Computed values

compound; symmetry; case; functional; longest Be–neighbour distance in the first coordination sphere [Å]; strain perpendicular to the (001) plane [%]
Zn3BeS2Se2; Cmm2, #35; -0.5% biaxial strain in the (001) plane; DFT-r2SCAN; 2.257; 0.539